Calculated properties

Compound  System  Theory  Remark  Result
MeSO3H adsorbed on TiN(111), with a full layer of O in the places of the next N  coverage 1.08 per nm², intact  rev-vdW-DF2  an idealized termination; at best metastable, as a reacted form is lower in r2SCAN+rVV10; a bond of the surface opens  shortest interfacial O-Ti bond, adsorbate O to substrate Ti 1.99 Å
non-crystalline In–Ga–Zn oxide with [In]:[Ga]:[Zn] = 2:1:1  Ga atom (bonded to 5 O; 3.72 Å from the defect) at an O vacancy (charge 0; the missing O was bonded to 2 Ga and 1 Zn; nearest metals Ga at 1.4 Å, Ga at 1.5 Å, Zn at 2.1 Å, Ga at 2.8 Å and Ga at 3.7 Å)  r2SCAN  not checked against measurements; a learned potential made the glass; with the core hole its sign may differ  initial-state Ga 1s core-level binding energy shift relative to the Ga average in the defect-free film 0.21 eV; change in the atom's initial-state Ga 1s binding energy on introducing the defect 0.07 eV
amorphous ternary oxide containing gallium and zinc in a mole ratio of 5 to 1  Zn atom (neighbours O at 1.92, 1.94 and 1.97 Å; nearest metal Ga at 3.10 Å; 4.38 Å from the defect) at an O vacancy (charge +1; the missing O was bonded to 3 Ga and 1 Zn; nearest metals Ga at 1.6 Å, Zn at 2.2 Å, Ga at 2.5 Å, Ga at 2.5 Å and Ga at 3.2 Å)  LAK on r²SCAN geometries  a learned potential made the glass; this form is never the stable one in HSE06  s-orbital spin population in the atom's PAW sphere 0.008 electrons; p component of the local spin magnetization in the PAW sphere 0.005 electrons; nd↑ − nd↓ in the atom's PAW sphere 0.001 electrons
aqueous species Ni(C10H12N2O8)(H2O)²⁻  octahedral, triplet, ligand bound by 2 amine N and 3 carboxyl O; ligand, in any protonation state: ethylenediaminetetraacetate  ωB97M-V/SMD//B3LYP-D4 with no outer waters  a species may have a lower form  minimum Wiberg bond order between Ni and a carboxyl O of the ligand 0.17; largest Wiberg bond index between Ni and a carboxyl O of the ligand 0.18; lowest Wiberg bond order from Ni to the ligand's amine N 0.17; highest Wiberg bond order from Ni to the ligand's amine N 0.19; Ni–OH2 Wiberg bond index 0.17
O-adsorbed diamond(100) (θ = 7.9 O/nm², clean starting surface: 2×1, symmetric dimers)  removal of one surface atom as CO(g), cell area 1.01 nm²  HSE06//r²SCAN+rVV10  not checked against measurements; a rebuilt layer, which a real surface needn't reach; an upper bound; r2SCAN+rVV10's magnetism here may be an artefact  lowest-energy removal cost among the sites examined, any ligands taken off the surface 2.57 eV
gaseous IrCp(CO)(NCMe)  NCMe: acetonitrile  PBE0-D3(BJ)  -  permanent dipole moment 5.21 D; highest occupied molecular orbital (HOMO) energy -4.72 eV; calculated HOMO-LUMO separation 4.20 eV; zero-point correction 367.6 kJ mol⁻¹; absolute entropy at 298 K (standard state) 465 J/(mol K); strongest IR band position (harmonic) 2051 cm-1
gas-phase reaction ZnH(SH) → Zn + H2S  -  transition-state theory on PBE0-D3(BJ)  not checked against measurements  log10 of the first-order rate coefficient at the high-pressure limit, in s⁻¹, at 200 °C -15.1; log10 of the first-order rate coefficient at the high-pressure limit, in s⁻¹, at 300 °C -10.1; log10 of the first-order rate coefficient at the high-pressure limit, in s⁻¹, at 400 °C -6.5
non-crystalline In–Ga–Zn oxide with [In]:[Ga]:[Zn] = 3:1:2  Ga atom (bonded to 4 O; 3.87 Å from the defect) at an O vacancy holding one H (charge +1; as H on metal; the missing O was bonded to 4 In; nearest metals In at 2.1 Å, In at 2.3 Å, In at 2.3 Å, In at 2.5 Å and Ga at 3.5 Å)  HSE06 on r²SCAN geometries  such values missed their lab check; a learned potential made the glass  C_Q (e²qQ/h) of ⁷¹Ga 12.8 MHz
a-Al2O3 (7.2 OH/nm²)  reaction O-[C3H9Si]* + Mo(NMe2)4 → O-Mo(NMe2)3* + [C3H9Si]NMe2 (Mo(NMe2)4 = tetrakis(dimethylamido)molybdenum) at a full inhibitor layer of (dimethylamino)trimethylsilane (bound by SiMe3(NMe2) + H* → SiC3H9* + C2H7N; 2.7 per nm²), less one molecule per cell,, supercell area of 1.11 nm²  r²SCAN+rVV10  an unconfirmed saddle; one patch of a glass that a learned potential made; the slab has a lower form  reacting Si-N distance at the transition state 2.45 Å; reacting Mo-O distance at the transition state 2.20 Å; reacting Si-O distance at the transition state 1.76 Å; reacting Mo-N distance at the transition state 2.09 Å
gas-phase dissociation Ir(acac)3⁺ → Ir(acac)2⁺ + acac  acac: acetylacetonato  ωB97M-V//ωB97X-D3(BJ)  not checked against measurements  dissociation energy at 0 K 3.40 eV
the gas-phase silylation Al(C2H5)3 + SiH4 → Al(C2H5)2(SiH3) + C2H6  -  ωB97M-V//ωB97X-D3(BJ)  not checked against measurements  ΔrH(298 K) -6.9 kJ mol⁻¹; ΔG of reaction at 100 °C and 1 bar -15.1 kJ mol⁻¹; ΔG of reaction at 200 °C and 1 bar -17.3 kJ mol⁻¹; ΔG of reaction at 300 °C and 1 bar -19.4 kJ mol⁻¹; ΔG of reaction at 400 °C and 1 bar -21.5 kJ mol⁻¹
the reaction CH2NC* → CHNC* + H* on Ni-terminated δ-Ni2Si(100) (axes b < a < c)  -  RPBE//rev-vdW-DF2  not checked against measurements  reaction energy relative to isolated adsorbed species, without coadsorbate interactions 0.56 eV